Calculated properties

Q: What does r2SCAN+D3(BJ) give for the (11-20) surface of Nb2V2CN3 [P3m1] (5.8 Å film)?
A: The work function φ is 3.83 eV.

Task: estimate the r2SCAN result for the (010) surface plane of Cu2InPd3 [Cmmm] (6.2 Å film).
Answer: work function φ 4.66 eV